Formula & Theory & Remark & Specific resistance [fΩ m²] & Mean electron reflection probability [%] & Landauer conductance per area [×10¹⁵ S/m²] \\
\hline
[1$\bar{1}$00]-tilt symmetric grain boundary on (11$\bar{2}$1) in hcp-Ru & LAK + Landauer transport & the same calculation in r2SCAN missed its lab check & 0.398 & 38.5 & 0.9672 \\